DFT results

Crystal; Symmetry; Case; Functional; Remark; log10 of the vacancy concentration per host atom required to trap 50% of the S at 100 °C; log10 of the vacancy concentration per host atom required to trap 50% of the S at 400 °C; log10 of the vacancy concentration per host atom required to trap 50% of the S at 800 °C
pentatitanium trisilicide; P6₃/mcm, no. 193; V_Si–S complex; r2SCAN+rVV10 on rescaled r2SCAN geometries; not checked against measurements; -26.4; -15.2; -10.0
iridium dioxide; P4₂/mnm, no. 136; V_Ir–S complex; r2SCAN+rVV10 on rescaled r2SCAN geometries; not checked against measurements; -72.7; -40.6; -25.8
tungsten carbide; P6̄m2, no. 187; V_W–S complex; r2SCAN+rVV10 on rescaled r2SCAN geometries; not checked against measurements; -77.2; -43.1; -27.2